Calculated properties

HfSn2SSe5 (P3m1)
functional: evGW0@r2SCAN
calculated minimum direct energy gap: 1.790 eV

triclinic Hf₂V₇C₆ (No. 1)
functional: PET-OMAD-S (machine-learned potential)
compression modulus: 208 GPa